{"formula": "opening of the surface-bound cyclo[SiSiSi] ring into an adsorbed SiSiSi chain on the (10-15) face of ruthenium", "xc": "harmonic transition-state theory on RPBE//rev-vdW-DF2", "remark": "an adsorbate's atoms are at most weakly bonded to each other", "lg(k_fwd/s⁻¹) at 200 °C": 2.2, "lg(k_fwd/s⁻¹) at 300 °C": 4.1, "lg(k_fwd/s⁻¹) at 400 °C": 5.4, "log10 k_r (s⁻¹) for the reverse reaction at 300 °C": -3.1}
{"formula": "surface reaction CHCHCHCO(ads) + O(ads) → CCHCHCO(ads) + OH(ads) on Rh(111)", "xc": "harmonic transition-state theory on rev-vdW-DF2", "remark": "this method missed its lab check on barriers", "lg(k_f/s⁻¹) at 200 °C, site-normalised, unit coverages": 0.8, "lg(k_f/s⁻¹) at 300 °C, site-normalised, unit coverages": 3.0, "lg(k_f/s⁻¹) at 400 °C, site-normalised, unit coverages": 4.6, "log10 of the backward rate constant in site⁻¹ s⁻¹ at 300 °C and unit coverages": 2.6}
{"formula": "the reaction CHC* → C2* + H* on Mo(110) precovered with 14.3 O per nm²", "case": "1.12 nm² cell", "xc": "harmonic transition-state theory on r²SCAN+rVV10//rev-vdW-DF2", "remark": "the same calculation in rev-vdW-DF2 missed its lab check on clean surfaces' barriers; the surface itself rearranges; the layer rearranges into a higher form than its reference, and a lower one may exist; the search may have missed a lower arrangement of the layer; no saddle, and the path may rise further", "lg(k_fwd/s⁻¹) at 200 °C": -10.0, "lg(k_fwd/s⁻¹) at 300 °C": -6.0, "lg(k_fwd/s⁻¹) at 400 °C": -3.2}
{"formula": "elementary step cyclo[CH(SiH)CHCHCHCH]_ads → cyclo[CH(Si)CHCHCHCH]_ads + H_ads at the Si-terminated CoSi2(111) surface", "xc": "harmonic transition-state theory on optB88-vdW//rev-vdW-DF2", "remark": "the same calculation in rev-vdW-DF2 missed its lab check on barriers", "lg(k_fwd/s⁻¹) at 200 °C": 3.3, "lg(k_fwd/s⁻¹) at 300 °C": 4.9, "lg(k_fwd/s⁻¹) at 400 °C": 6.1, "log10 of the backward rate constant in site⁻¹ s⁻¹ at 300 °C and unit coverages": 4.8}
{"formula": "the reaction Ir(CF3C(O)CC(CF3)O)(CO)2* → Ir(CO)2* + CF3C(O)CC(CF3)O* on Ir(211)", "xc": "harmonic transition-state theory on RPBE//rev-vdW-DF2", "lg(k_fwd/s⁻¹) at 200 °C": 13.0, "lg(k_fwd/s⁻¹) at 300 °C": 13.1, "lg(k_fwd/s⁻¹) at 400 °C": 13.1, "log10 of the backward rate constant in site⁻¹ s⁻¹ at 300 °C and unit coverages": 0.6}
{"formula": "*SiBr3Cl → *SiBr2Cl + *Br on t-MoSi2(112) (tetragonal phase, Si-terminated)", "xc": "harmonic transition-state theory on r²SCAN+rVV10//rev-vdW-DF2", "remark": "the same calculation in rev-vdW-DF2 missed its lab check on barriers", "lg(k_fwd/s⁻¹) at 200 °C": 7.0, "lg(k_fwd/s⁻¹) at 300 °C": 8.0, "lg(k_fwd/s⁻¹) at 400 °C": 8.6, "log10 of the backward rate constant in site⁻¹ s⁻¹ at 300 °C and unit coverages": -7.0, "common logarithm of the reaction probability per molecule striking the surface from the gas at 300 °C": -4.6}
{"formula": "elementary step Al(N(CH3)2)I2* → N(CH3)2* + AlI2* on Al3Ti(110) with Al termination", "xc": "harmonic transition-state theory on optB88-vdW//rev-vdW-DF2", "remark": "the same calculation in rev-vdW-DF2 missed its lab check on barriers", "lg(k_fwd/s⁻¹) at 200 °C": 4.7, "lg(k_fwd/s⁻¹) at 300 °C": 6.3, "lg(k_fwd/s⁻¹) at 400 °C": 7.4, "log10 of the backward rate constant in site⁻¹ s⁻¹ at 300 °C and unit coverages": 7.8, "common logarithm of the reaction probability per molecule striking the surface from the gas at 300 °C": 0.0}
{"formula": "CH3NH2* → CH2NH2* + H* on Si-terminated TiSi(210) (b < c < a)", "xc": "harmonic transition-state theory on rev-vdW-DF2", "remark": "this method missed its lab check on barriers", "lg(k_fwd/s⁻¹) at 200 °C": 0.9, "lg(k_fwd/s⁻¹) at 300 °C": 2.9, "lg(k_fwd/s⁻¹) at 400 °C": 4.3, "log10 of the backward rate constant in site⁻¹ s⁻¹ at 300 °C and unit coverages": 8.1, "common logarithm of the reaction probability per molecule striking the surface from the gas at 300 °C": -2.2}